Calculated properties

Q: What does DFT (LDA) give for vanadium incorporated on the Nb sublattice in NbWS₂Se₂ in P-6m2, #187 (1 out of 4)?
A: The density of states within about 0.4 eV of the Fermi level is 0.405 states/eV per atom, the net spin moment of the cell is 0.002 μB and the largest spin moment on one atom is 0.001 μB.

Task: estimate the DFT (r2SCAN) result for the Zn_In defect (6-fold site) in spinel AgIn₅S₈ (with 20% zinc).
Answer: density of states within about 0.4 eV of the Fermi level 0.311 states/eV per atom

Q: What does DFT-PBE give for the neutral V_Ag defect (next to 10 Ag and 2 Zn) in ZnAg₃ in Cmmm, #65 (32-atom supercell)?
A: The density of states within about 0.4 eV of the Fermi level is 0.271 states/eV per atom.

Task: estimate the DFT (LDA) result for Mn substituting for Ta in Ta in Im-3m (12.5% Mn).
Answer: density of states within about 0.4 eV of the Fermi level 1.114 states/eV per atom

Q: What does DFT-PBEsol give for the Ag_Hg defect (8-fold site) in Li₄MgHg₂Ge in R3m, #160 (1 out of 8)?
A: The density of states within about 0.4 eV of the Fermi level is 0.247 states/eV per atom.

Q: What does DFT (r2SCAN) give for P substituting for Se in NbWSe2Te2 in P-6m2 (1 in 8) (remark: doubtful)?
A: The density of states within about 0.4 eV of the Fermi level is 0.555 states/eV per atom.

Task: estimate the DFT-PBE result for Pb substituting for Ta in TaP in P-6m2 (1 in 18).
Answer: density of states within about 0.4 eV of the Fermi level 0.295 states/eV per atom

Q: What does DFT (LDA) give for the S_N defect in rock-salt InN (1 out of 16)?
A: The density of states within about 0.4 eV of the Fermi level is 0.053 states/eV per atom.

Q: What does DFT-PBE give for CoNi₂Si₆ in P-3m1, #164?
A: The density of states within about 0.4 eV of the Fermi level is 0.190 states/eV per atom.

Q: What does DFT-PBEsol give for the (10-10) surface of WN in P63mc (5.0 Å film) (remark: doubtful)?
A: The density of states within about 0.4 eV of the Fermi level is 0.794 states/eV per atom.

Task: estimate the DFT-PBEsol result for the neutral Si_Ni defect (site 1 of 2) in orthorhombic Ni₂Si (24-atom supercell).
Answer: density of states within about 0.4 eV of the Fermi level 0.406 states/eV per atom

Task: estimate the DFT-PBEsol result for the P_C defect (site 4 of 6) in MoSiC₂ in P3m1, #156 (1 out of 24).
Answer: density of states within about 0.4 eV of the Fermi level 0.457 states/eV per atom